[rMS-RPBEl] As1 Ba1 Cu1 [P63/mmc], neutral V(Cu) center, 24-atom cell: density of states within about 0.4 eV of the Fermi level = 0.215 states/eV per atom
[PBEsol] Au2 Ta3 [I4/mmm]: bulk modulus = 216 GPa
[r2SCAN+rVV10] Ca1 Cl3 In1 [Cmcm], Pb(In) center, 1 in 6: net spin moment of the cell = 1 μB, largest spin moment on one atom = 0.341 μB
[r2SCAN+rVV10] Cs1 Fe1 H4 Rb1 [I-4m2] (remark: doubtful: it includes the strain energy of another functional's geometry): formation energy = 0.05 eV per atom
[rigid-ion Morse (force field)] O5 Si2 Zn1 [Cmcm] (remark: doubtful: it relaxed to a cell whose proportions differ from the given one's by over 8%; without LO-TO splitting): highest zone-center phonon frequency = 939 cm⁻¹
[BEEF-vdW] Ca6 O8 Ru1 [I4/mmm], neutral V(O) center (5-fold site), 30-atom cell, from the pure elements (remark: doubtful: it includes the strain energy of another functional's geometry): formation energy = 4.64 eV
[LDA] SrRuO3 [I4/mcm], Cr substituting for Ru, 1 in 8: density of states within about 0.4 eV of the Fermi level = 0.669 states/eV per atom, spin polarisation near the Fermi level = 4.15 %, net spin moment of the cell = 11.62 μB, largest spin moment on one atom = 2.114 μB
[HSE06] Cd1 Mg2 S4 Zn1 [I-42m], Sb(Cd) center, 1 in 5: lattice constant a = 5.771 Å, lattice constant c = 10.99 Å, mean distance from the doped site to its 4 nearest neighbours = 2.726 Å, change in volume per atom = 1.158 %
[r2SCAN+rVV10] Ag1 F3 K1 [Pnma], (100)-oriented surface, 12.3 Å film: density of states within about 0.2 eV of the Fermi level = 0.238 states/eV per atom
[MACE-MPA-0 (machine-learned potential)] O6 Sn1 Sr4 [R-3c]: shear modulus (Hill average) = 46.37 GPa, Young's modulus (Hill average) = 118.5 GPa, elastic constant C11 = 137.8 GPa, elastic constant C12 = 60.91 GPa, elastic constant C13 = 49.66 GPa, elastic constant C33 = 215.2 GPa
[r2SCAN+SOC] Ag1 Au1 Cu2 [Pmmm]: formation energy = 0.01 eV per atom
[r2SCAN+rVV10] Cs1 Li1 O4 Se1 [F-43m] (remark: doubtful): hole mass (harmonic mean over directions) = 2.700 m_e